Within r2SCAN+rVV10 with HSE06 band edges, a monoclinic Bi2O3(010)/tetragonal SnO2(101) heterostructure is found to have a valence band offset Ev(Bi2O3) − Ev(SnO2) of 1.71 eV. a 6H SiC(0001)B/cubic CoCr2O4(111) heterostructure was studied in r2SCAN+rVV10 with HSE06 band edges, where its valence band offset Ev(SiC) − Ev(CoCr2O4) equals 1.00 eV and its conduction band offset Ec(SiC) − Ec(CoCr2O4) equals 0.07 eV. Within r2SCAN+rVV10 with HSE06 band edges, a rock-salt MgO(100)/cubic Cu3NbSe4(100) heterostructure is found to have a valence band offset Ev(MgO) − Ev(Cu3NbSe4) of -1.24 eV and a conduction band offset Ec(MgO) − Ec(Cu3NbSe4) of 3.31 eV. a cubic CaSe(100)/tetragonal MgF2(100) heterostructure was studied in r2SCAN+rVV10 with HSE06 band edges, where its valence band offset Ev(CaSe) − Ev(MgF2) equals 6.18 eV and its conduction band offset Ec(CaSe) − Ec(MgF2) equals -0.61 eV. Within r2SCAN+rVV10 with HSE06 band edges, a hexagonal BN(0001)/trigonal TiS2(0001) heterostructure is found to have a valence band offset Ev(BN) − Ev(TiS2) of -0.64 eV and a conduction band offset Ec(BN) − Ec(TiS2) of 4.26 eV. Within r2SCAN+rVV10 with HSE06 band edges, a half-Heusler YPtSb(100)/trirutile MgTa2O6(100) heterostructure is found to have a valence band offset Ev(YPtSb) − Ev(MgTa2O6) of 4.22 eV and a conduction band offset Ec(YPtSb) − Ec(MgTa2O6) of 0.42 eV. Within r2SCAN+rVV10 with HSE06 band edges, a cubic SrF2(111)/hexagonal WS2(0001) heterostructure is found to have a valence band offset Ev(SrF2) − Ev(WS2) of -3.63 eV and a conduction band offset Ec(SrF2) − Ec(WS2) of 3.93 eV. Within r2SCAN+rVV10 with HSE06 band edges, F-43m AlAs(111)A on Pmn21 Ag3PSe4(010) is found to have a valence band offset Ev(AlAs) − Ev(Ag3PSe4) of 0.54 eV and a conduction band offset Ec(AlAs) − Ec(Ag3PSe4) of 1.20 eV. Within r2SCAN+rVV10 with HSE06 band edges, a cubic ZnSe(110)/tetragonal InGaP2(100) [zincblende (110)] heterostructure, lattice match 3 (remark: this method missed its lab check) is found to have a valence band offset Ev(ZnSe) − Ev(InGaP2) of -0.62 eV and a conduction band offset Ec(ZnSe) − Ec(InGaP2) of -0.06 eV. Within r2SCAN+rVV10 with HSE06 band edges, a cubic SiGe(110)/tetragonal CuInS2(110) heterostructure (remark: not checked against measurements) is found to have a valence band offset Ev(SiGe) − Ev(CuInS2) of 0.92 eV and a conduction band offset Ec(SiGe) − Ec(CuInS2) of 0.74 eV. Within r2SCAN+rVV10 with HSE06 band edges, a hexagonal YCuO2(10-10)/orthorhombic Au2O3(100) heterostructure is found to have a valence band offset Ev(YCuO2) − Ev(Au2O3) of 0.70 eV and a conduction band offset Ec(YCuO2) − Ec(Au2O3) of 2.13 eV. Within r2SCAN+rVV10 with HSE06 band edges, a tetragonal CuBSe2(101)/cubic LaAlO3(110) heterostructure is found to have a valence band offset Ev(CuBSe2) − Ev(LaAlO3) of 2.53 eV and a conduction band offset Ec(CuBSe2) − Ec(LaAlO3) of 0.00 eV.